Computed values

When the reaction AlBr* + H* → Al* + HBr* on Mo(111) is calculated with r2SCAN+rVV10//rev-vdW-DF2 (remark: this method puts whole depositions too far uphill), the reaction energy for separately adsorbed reactants and products is 2.17 eV. We ran RPBE//rev-vdW-DF2 on CH2NH2(a) → CH2NH(a) + H(a) on the Ru(0001) facet (remark: not checked against measurements) and found that its reaction energy for separately adsorbed reactants and products is -0.17 eV.